First-principles data

Task: estimate the DFT-LDA result for Cu₅Ag₃ in P2/m, no. 10 (+3% biaxial strain in the (001) plane, other dimensions held) (remark: doubtful: the k-mesh, or the interpolation on it, may be too coarse).
Answer: electronic density of states near the Fermi level (within about 0.2 eV) 0.311 states/eV per atom

Q: What does DFT (PBEsol) give for NiPt3Te4 in Fmmm?
A: The electronic density of states near the Fermi level (within about 0.2 eV) is 0.175 states/eV per atom.